Calculated properties

Q: What does LAK ΔSCF on r2SCAN geometries give for InGaZnO4 in the amorphous state (undefected host, quenched structure no. 4) (remark: such values missed their lab check; a learned potential made the glass)?
A: The change in the mean binding-energy difference O 1s less In 3d (relative to crystalline In2O3) is 0.26 eV, the change in the mean binding-energy difference O 1s less Ga 2p (relative to crystalline β-Ga2O3) is -0.24 eV and the change in the mean binding-energy difference O 1s less Zn 2p (relative to crystalline ZnO) is -0.44 eV.